Calculations on In2Sr2Ba (space group P4/mbm, no. 127) with r²SCAN yield an optical dielectric constant (real part, 633 nm) of -11 and an imaginary part of the dielectric function at 633 nm of 9.8.
With r²SCAN, we obtain for CuNaSe3 (space group C2/c, no. 15) an optical dielectric constant (real part, 633 nm) of -1.8 and an imaginary part of the dielectric function at 633 nm of 6.9.
Calculations on AgPd6Ge (space group P4/mmm, no. 123) with r²SCAN yield an optical dielectric constant (real part, 633 nm) of -7.8 and an imaginary part of the dielectric function at 633 nm of 20.
With r²SCAN, we obtain for Zr6InAl (space group Pm-3) an optical dielectric constant (real part, 633 nm) of -6.9 and an imaginary part of the dielectric function at 633 nm of 23.
With r²SCAN, we obtain for AgCu5 (space group Cmmm, no. 65) an optical dielectric constant (real part, 633 nm) of -10 and an imaginary part of the dielectric function at 633 nm of 7.2.
Calculations on Sn5In6 (space group C2/m, no. 12) with r²SCAN yield an optical dielectric constant (real part, 633 nm) of -33 and an imaginary part of the dielectric function at 633 nm of 24.
With r²SCAN, we obtain for hexagonal diplatinum silicide an optical dielectric constant (real part, 633 nm) of 15 and an imaginary part of the dielectric function at 633 nm of 29.
Calculations on Ca2LaNi4Ga2 (space group C2/m) with r²SCAN yield an optical dielectric constant (real part, 633 nm) of -4.0 and an imaginary part of the dielectric function at 633 nm of 16.
Calculations on PdIr3Sc4 (space group P4/mmm, no. 123) with r²SCAN yield an optical dielectric constant (real part, 633 nm) of -7.7 and an imaginary part of the dielectric function at 633 nm of 12.
With r2SCAN+rVV10, we obtain for SnY3Se2 (space group Immm, no. 71) an optical dielectric constant (real part, 633 nm) of 6.2 and an imaginary part of the dielectric function at 633 nm of 8.7.
Calculations on Zr4InS8 (space group R-3m, no. 166) with r2SCAN+rVV10 yield an optical dielectric constant (real part, 633 nm) of 8.2 and an imaginary part of the dielectric function at 633 nm of 3.3.
Calculations on Sn4RhNiBa2 (space group Amm2, no. 38) with r²SCAN yield an optical dielectric constant (real part, 633 nm) of 3.5 and an imaginary part of the dielectric function at 633 nm of 11.
Calculations on TaNbRhAu (space group P4mm) with r²SCAN yield an optical dielectric constant (real part, 633 nm) of 8.5 and an imaginary part of the dielectric function at 633 nm of 25.
Calculations on GaNi3Te2 (space group P63/mmc, no. 194) with r2SCAN+rVV10 yield an optical dielectric constant (real part, 633 nm) of 2.7 and an imaginary part of the dielectric function at 633 nm of 14.
With r²SCAN, we obtain for Ga3Zn7 (space group C2/m, no. 12) an optical dielectric constant (real part, 633 nm) of -19 and an imaginary part of the dielectric function at 633 nm of 41.
With r²SCAN, we obtain for Rh5Mg2B3 (space group P4/mbm, no. 127) an optical dielectric constant (real part, 633 nm) of 3.9 and an imaginary part of the dielectric function at 633 nm of 15.
Calculations on CaYAgAl (space group F-43m) with r²SCAN yield an optical dielectric constant (real part, 633 nm) of -1.4 and an imaginary part of the dielectric function at 633 nm of 11.
Calculations on Pd3ZrSr2As4 (space group P-4m2, no. 115) with r²SCAN yield an optical dielectric constant (real part, 633 nm) of 4.7 and an imaginary part of the dielectric function at 633 nm of 12.
Calculations on CaMgPt2Ge2 (space group P-3m1) with r²SCAN yield an optical dielectric constant (real part, 633 nm) of -4.1 and an imaginary part of the dielectric function at 633 nm of 8.6.
With r²SCAN, we obtain for Ru2PrB2 (space group Fddd, no. 70) an optical dielectric constant (real part, 633 nm) of 6.5 and an imaginary part of the dielectric function at 633 nm of 24.
With r²SCAN, we obtain for HfPd5Au6 (space group Immm) an optical dielectric constant (real part, 633 nm) of -5.5 and an imaginary part of the dielectric function at 633 nm of 21.
With r²SCAN, we obtain for Ga6IrCoBa2 (space group R-3m, no. 166) an optical dielectric constant (real part, 633 nm) of 5.8 and an imaginary part of the dielectric function at 633 nm of 18.
Calculations on Ni2Mg (space group P63/mmc, no. 194) with r²SCAN yield an optical dielectric constant (real part, 633 nm) of -9.3 and an imaginary part of the dielectric function at 633 nm of 21.
Calculations on Y2Rh3Ge (space group R-3m) with r²SCAN yield an optical dielectric constant (real part, 633 nm) of -1.3 and an imaginary part of the dielectric function at 633 nm of 25.
With r²SCAN, we obtain for SnPdTi2 (space group P4/mmm, no. 123) an optical dielectric constant (real part, 633 nm) of -0.93 and an imaginary part of the dielectric function at 633 nm of 16.
Calculations on In3CuCa3Ge2 (space group P-62m, no. 189) with r²SCAN yield an optical dielectric constant (real part, 633 nm) of 6.3 and an imaginary part of the dielectric function at 633 nm of 34.
Calculations on Pt3Ti5O (space group P63/mcm, no. 193) with r²SCAN yield an optical dielectric constant (real part, 633 nm) of -0.42 and an imaginary part of the dielectric function at 633 nm of 25.
Calculations on Pt4Y2Ge3Sb (space group P-4m2, no. 115) with r²SCAN yield an optical dielectric constant (real part, 633 nm) of 1.7 and an imaginary part of the dielectric function at 633 nm of 17.
With r²SCAN, we obtain for Sr2Ir5Ge4 (space group Fmmm) an optical dielectric constant (real part, 633 nm) of -2.6 and an imaginary part of the dielectric function at 633 nm of 14.
With r²SCAN, we obtain for Y4PdAg2Al (space group R-3m) an optical dielectric constant (real part, 633 nm) of -2.1 and an imaginary part of the dielectric function at 633 nm of 10.
Calculations on BeSrAs2 (space group Fmm2, no. 42) with r²SCAN yield an optical dielectric constant (real part, 633 nm) of 10 and an imaginary part of the dielectric function at 633 nm of 4.8.
With r²SCAN, we obtain for MgZr5N6 (space group C2/m) an optical dielectric constant (real part, 633 nm) of -9.3 and an imaginary part of the dielectric function at 633 nm of 3.5.